| compound | case | functional | closest-contact distance between adsorbate S and surface Al atoms not bonded to each other [Å] | largest-magnitude change in S-C bond length on adsorption (signed) [Å] | largest-magnitude change in C-H bond length on adsorption (signed) [Å] | largest-magnitude change in S-H bond length on adsorption (signed) [Å] |
|---|---|---|---|---|---|---|
| MeSH adsorbed on fluorinated α-Al2O3(0001), with 15.3 bridging F per nm² | non-dissociative adsorption, θ = 0.73 nm⁻² | r²SCAN+rVV10 | 3.80 | 0.001 | 0.001 | 0.000 |